compound	case	theory	remark	IR intensity increase ΔI per cell, as one line of the same peak height [km/mol]
(0001)-oriented β-Si₃N₄ with 6.0 NH₂ and 6.0 NH surface species per nm²	gain peak (mostly the scissor of NH2 bonded to Si) in the infrared difference spectrum (after less before, reacting groups only, field normal to the surface, 20 cm-1 line width) of the step N-H* + HfCl4 → N-HfCl3* + HCl, cell covering 1.5 square nanometres	r²SCAN+rVV10	not checked against measurements; the product may have lower forms	37
low-cristobalite SiO₂(101) (single-silanol coverage: 4.9 nm⁻²)	gain peak (mostly the O-H stretch of OH bonded to Si) in the infrared difference spectrum (after less before, reacting groups only, field normal to the surface, 20 cm-1 line width) of the step O-SiMe3* + SiH2Cl2 → O-SiH2Cl* + SiMe3Cl (earlier: SiMe3(NMe2) binds at O-H and loses NMe2 as HNMe2), cell covering 1.6 square nanometres	r²SCAN+rVV10	not checked against measurements; the product may have lower forms	27